rev-vdW-DF2 run on PtNb2S6 (space group C2/m, monoclinic) finished: DOS near EF (about ±0.2 eV) = 0.157 states/eV per atom
HSE06 run on MgHfPtZn (space group P42/mmc, tetragonal) finished: DOS near EF (about ±0.2 eV) = 0.313 states/eV per atom
LDA run on TaMoS2Se2, isolated sheet, +2% uniaxial strain along the shortest lattice vector finished: DOS near EF (about ±0.2 eV) = 0.526 states/eV per atom
r2SCAN run on Pt4Ge (space group P-1, triclinic) finished: DOS near EF (about ±0.2 eV) = 0.577 states/eV per atom